Computed values

## (11-20)-oriented ordered ZnS$_{0.75}$Te$_{0.25}$ surface (P3m1, no. 156), film 3.9 angstroms in thickness
r2SCAN results
IP: 6.16 eV

## ordered In$_{0.875}$Al$_{0.125}$P$_{0.25}$As$_{0.75}$ (Pm, no. 6)
MACE-MPA-0 (machine-learned potential) results
compression modulus: 59 GPa

## (010)-oriented Al$_{6}$NiPt$_{2}$Ru$_{3}$ surface (Cmmm, no. 65), film 12.8 angstroms in thickness
PBEsol results
electron work function: 4.91 eV

## N$_{3}$NbTa$_{2}$ (P3, no. 143), Pb replacing Nb (3-fold site), 1/6 substitution
PBEsol results
a-axis lattice constant: 5.240 Å
lattice parameter c: 5.761 Å
mean dopant–neighbour distance over the 3 closest atoms: 2.319 Å
atomic volume change ΔΩ/Ω$_{0}$: 1.709 %

## (110)-oriented AlFe$_{3}$ surface (Fm-3m, no. 225), film 8.0 angstroms in thickness
r2SCAN results
electron work function: 4.78 eV

## Hf3N4 (I41/amd), Al substituting for Hf (4-fold site), 1 in 12
PBEsol results
a-axis lattice constant: 6.315 Å
lattice parameter c: 8.944 Å
mean dopant–neighbour distance over the 4 closest atoms: 1.982 Å
atomic volume change ΔΩ/Ω$_{0}$: -1.638 %

## NbWSe3Te (P3m1), neutral Se vacancy (site 2 of 3), 24-atom cell, from the pure elements
PBE+D3(BJ) results
ΔE$_{f}$: 2.70 eV

## (11-20)-oriented ordered SnSe$_{0.5}$Te$_{0.5}$ surface (R-3m, no. 166), film 6.5 angstroms in thickness
LDA results
remark: doubtful: it includes the strain energy of another functional's geometry
specific surface energy: 0.59 J m⁻²

## CrTe$_{3}$V (R-3, no. 148)
HSE06 results
total magnetic moment per atom: 1.01 μB per atom

## GaO$_{3}$Sc (R-3, no. 148)
PBEsol results
cell volume per atom: 10.6 Å³ per atom

## AgMo$_{3}$ (P2/m, no. 10), neutral interstitial N atom, periodic cell with 24 atoms
LDA results
density of states N(E) averaged over approximately E$_{F}$ ± 0.4 eV: 0.690 states/eV per atom

## galena (PbS) (Fm-3m), (110) surface, 4.2 Å film
PBE results
average nearest-neighbor distance: 2.730 Å
film thickness measured between the outermost atomic centers: 1.996 Å
min. internuclear distance: 2.730 Å

## BiNaO$_{6}$Ti$_{2}$ (R3, no. 146), neutral Na on the Ti site (6-fold site), 30-atom simulation cell, with respect to the elemental phases
PBEsol results
remark: doubtful: it includes the strain energy of another functional's geometry
ΔE$_{f}$: 8.98 eV

## ordered Zn$_{0.125}$Hg$_{0.375}$Cd$_{0.5}$Te (C2, no. 5)
PBEsol+D3(BJ) results
remark: doubtful: the gap is so narrow that the bands may be inverted
electron band mass: 0.02 m0

## quartz (O$_{2}$Si) (P3$_{1}$21, no. 152), (0001) face, film 9.2 angstroms in thickness
PW91 results
remark: doubtful: it includes the strain energy of another functional's geometry
specific surface energy: 2.17 J m⁻²
experiment: O2Si (quartz, P3121): mean surface energy 0.78 J/m² (powder)

## SnSb2Te4 (R-3m), sheet, 1 layer
PBE results
electron affinity χ: 4.26 eV